Task: estimate the r²SCAN result for V_Ni^{0} in Zr3Ni3Sb4 [I-43d] (Ni-rich).
Answer: E_form 1.19 eV

Task: estimate the r²SCAN result for Fe7Ge4 [R-3m].
Answer: theoretical density 7.89 g/cc, formation energy with respect to competing phases 104 meV per atom, E_coh 4.34 eV atom⁻¹ and Fermi-level density of states 0.28 per eV per atom

Q: What does r²SCAN give for CsTaTeO6(211) surface [Imma]?
A: The specific surface energy is 1.13 J/m².

Task: estimate the PBEsol ΔSCF result for Ca2Si5N8 [Cc].
Answer: Ce³⁺ Stokes shift 0.32 eV

Q: What does r²SCAN give for BaSc4Zr2GeC4 [P21/m]?
A: The theoretical density is 4.17 g/cc, the formation energy with respect to competing phases is 68 meV per atom, the E_coh is 6.05 eV atom⁻¹ and the Fermi-level density of states is 0.28 per eV per atom.

Q: What does r²SCAN with the RPA's correction give for ZrAl [P4/mmm]?
A: The RPA-corrected mean E_vac for a set of vacancies is 1.85 eV.

Q: What does r²SCAN give for Li2BeSiSe4(100) surface [I-4]?
A: The specific surface energy is 0.46 J/m².

Q: What does r²SCAN+rVV10 give for BiPtTe [P213]?
A: The theoretical density is 11.80 g/cc, the formation energy with respect to competing phases is -14 meV per atom, the E_coh is 4.09 eV atom⁻¹ and the Fermi-level density of states is 0.46 per eV per atom.
When BiPtTe (maslovite, Pa-3) is measured, the density is 11.81 g/cm³ (calculated from X-ray cell).